DFT results

* Pca2₁ ZrO2 with 6.25% Nd on cation sites, compensated by vacancies on 1.56% of O sites, on a (001) polar-phase template at -2% epitaxial strain, in its own energetically favored orientation, one Zr30Nd2O63 quasirandom configuration: HSE06 on r2SCAN+rVV10 geometries (remark: not checked against measurements; 4f levels left out) computed band gap (counting any defect levels) 4.89 eV
* H abstraction from HCOOH* forming HCOO* and H* on Ir(211) functionalized with 1.6 acac per nm², 1.82 nm² cell, acac: acetylacetonate: optB88-vdW//rev-vdW-DF2 (remark: not checked against measurements; the layer rearranges into a lower form than its reference; the layer has a lower arrangement that the search missed; the search may have missed a lower arrangement of the layer) reaction energy (each species adsorbed separately) -1.23 eV
* clean β-Si3N4(0001) surface, surface Si atom (bonded to 3 N, and to N of the adsorbate; 0.3 Å below the adsorbate-free surface's top heavy atom) beside intact adsorbed N2H4, adsorbate coverage of 0.67 per nm²: r2SCAN ΔSCF on r2SCAN+rVV10 geometries (remark: its lab check passed, but had no case like this; the surface is metastable, as it has a lower form) core-level Si 2p3/2 binding energy (from the vacuum level of the adsorbate-free surface, calibrated to one measured line) 106.82 eV, core-level Si 2p3/2 binding-energy shift (relative to the substrate's own line) 0.01 eV, initial-state part of the Si 2p3/2 shift (relative to the substrate's own line) -0.07 eV, final-state (screening) part of the Si 2p3/2 shift (relative to the substrate's own line) 0.08 eV
* CuAl2 (space group No. 140), Mo randomly substituted for Al, 2.9 defects per 100 lattice sites, i.e. 4% of the Al sublattice, static lattice, directionally averaged: LDA + Kubo-Greenwood on PBEsol geometries residual resistivity 49.4 μΩ cm, residual resistivity per defect concentration 17 μΩ cm per % of sites
* Cu (space group Fm-3m), solute Pd on the (100) surface, unreconstructed, with the step along [011], on the vicinal (9 -1 1) surface with terraces 11.4 Å wide, one Pd per 7.6 Å of step: PBEsol (remark: the same calculation in r2SCAN+rVV10 missed its lab check) binding energy to the step (from its best terrace site to its best step site, positive if it gathers at steps) 0.09 eV, change in the step energy per length (on moving the Pd from the terrace to the step) -12 meV/Å, log10 of the ratio of its best step site's occupancy to its best terrace site's (dilute Boltzmann estimate at 25 °C) 1.5, log10 of the ratio of its best step site's occupancy to its best terrace site's (dilute Boltzmann estimate at 200 °C) 1.0, log10 of the ratio of its best step site's occupancy to its best terrace site's (dilute Boltzmann estimate at 400 °C) 0.7
* tetragonal SrTiO3 (space group No. 140), substitutional ruthenium on the titanium site (RuTi), net spin moment: 2 μB for charge +2, 3 μB for charge +1: HSE06 (remark: depends on the cell's size; the host itself traps this carrier about as well; may include a distortion of the host itself) transition level above valence band (+2/+1) 0.42 eV, transition level below conduction band (+2/+1) 2.93 eV
* C2H6 on amorphous HfO2 (6.7 F per nm²), adsorbed as the whole molecule, 0.84 per square nanometre: HSE06-D3//r2SCAN+rVV10 (remark: not checked against measurements; one small patch, and a learned potential made the glass; the surface is metastable, as it has a lower form) adsorption energy (negative if bound) -0.52 eV
* yttrium in place of an tungsten atom in amorphous Ta40W35Si25, avg. over sites: PBEsol on r2SCAN geometries (remark: not checked against measurements; a learned potential made the glass; only 2 sites gave a value) substitution energy (against bulk Y and bulk W) 1.25 eV